Calculated properties

Within r2SCAN+rVV10, BaCaZnP2 (barium calcium zinc phosphide) (Cmc2_1) (for T = 300 K) is found to have a 100 × F_cubic/F_harmonic at classical thermal displacements of 20, a four-phonon percentage of the total scattering rate of heat-carrying phonons of 4 and a Wigner coherence term as a percentage of total κL of 4.
Sr3Ca3TiS8 (R-3m) (at 300 K) was studied in r2SCAN+rVV10, where its 100 × F_cubic/F_harmonic at classical thermal displacements equals 18, its four-phonon percentage of the total scattering rate of heat-carrying phonons equals 5 and its Wigner coherence term as a percentage of total κL equals 6.
ScWF6 (scandium tungsten fluoride) (R-3) (for T = 300 K) was studied in r2SCAN+U, where its 100 × F_cubic/F_harmonic at classical thermal displacements equals 21, its four-phonon percentage of the total scattering rate of heat-carrying phonons equals 16 and its Wigner coherence term as a percentage of total κL equals 8.
fcc cobalt (for T = 600 K) was studied in r2SCAN, where its 100 × F_cubic/F_harmonic at classical thermal displacements equals 22, its four-phonon percentage of the total scattering rate of heat-carrying phonons equals 30 and its Wigner coherence term as a percentage of total κL equals 1.